We ran r2SCAN on LaAg2Si2 in I4/mmm and found that its real part of the dielectric function at 633 nm is 5.6 and its imaginary part of the relative permittivity at 633 nm is 13. We ran r2SCAN on Ca4Pd2Au3 in P-3m1 and found that its free-carrier plasma energy without interband screening is 3.85 eV, its lowest principal unscreened plasma frequency is 3.68 eV, its lowest plasmon energy ħω_pl is 10.33 eV, its plasmonic quality factor −ε1/ε2 at 633 nm is 0.92, its αs (opaque sample) is 36 % and its visible light transmittance of a 10 nm film is 41 %. We ran r2SCAN on Sc2Ni3Si2 in Pbam and found that its density of electronic states at εF is 0.30 per eV per atom. We ran r2SCAN+rVV10 on Ba2AuSb3 in Fmmm and found that its ⟨V_Bader⟩(Ba) is 29.1 Å³, its ⟨V_Bader⟩(Au) is 31.7 Å³ and its ⟨V_Bader⟩(Sb) is 37.6 Å³. When Ta2W in I4/mmm is calculated with r2SCAN, the small-sphere absorption in water over the 400–700 nm range is 13 μm²/μm³ and the small-sphere absorption in water over the 700–1350 nm range is 5.7 μm²/μm³. We ran r2SCAN on TiV5 in C2/m and found that its plasma energy ħω_p is 3.32 eV, its vF,rms is 2.71 ×10⁵ m/s, its product of resistivity and mean free path is 13.2 ×10⁻¹⁶ Ω m², its smallest intraband plasma frequency is 3.10 eV, its maximum Drude plasma frequency is 3.67 eV and its ρλ product along the best axis is 11.3 ×10⁻¹⁶ Ω m². We ran r2SCAN+rVV10 shifted to the HSE06 gap on RbSnI2Br in P21/m and found that its E_onset (direct absorption, α = 1/μm) is 3.30 eV, its calculated absorption onset relative to the band gap is 0.19 eV, its E_onset (direct absorption, α = 10/μm) is 3.37 eV, its direct-transition absorption coefficient α(589 nm) is 0.00 per μm and its ideal solar cell efficiency for a 0.5 μm thick absorber with direct absorption only is 2.2 %. We ran r2SCAN+U on FeTaNbO6 in P4_2nm and found that its number of electrons in occupied 3d states per Fe atom is 6.1, its Fe 3d-band center vs. VBM (occupied states) is -3.36 eV, its number of electrons in occupied 5d states per Ta atom is 2.3, its Ta 5d-band center vs. VBM (occupied states) is -5.31 eV, its number of electrons in occupied 4d states per Nb atom is 2.5 and its Nb 4d-band center vs. VBM (occupied states) is -5.31 eV. When Zr5B2Te in I4/mcm is calculated with r2SCAN, the density of electronic states at εF is 0.77 per eV per atom. We ran r2SCAN on Sr5In in C2/m and found that its stiffness matrix element C46 is -2.7 GPa. When MgV2O4 in I4_1/a is calculated with r2SCAN+U, the shear modulus μ is 70.8 GPa, the Young's modulus E is 187 GPa, the transverse contraction ratio is 0.32, the ρ_calc is 4.22 g/cc, the K is 176 GPa and the universal elastic anisotropy index is 0.39. As measured, MgV2O4 (spinel, Fd-3m) has a density of 4.246 g/cm³ (X-ray density). When LaIrCuSi2 in I-4m2 is calculated with r2SCAN, the ⟨q_Bader⟩(La) is 1.54 e, the ⟨q_Bader⟩(Ir) is -1.65 e, the ⟨q_Bader⟩(Cu) is -0.11 e and the ⟨q_Bader⟩(Si) is 0.11 e.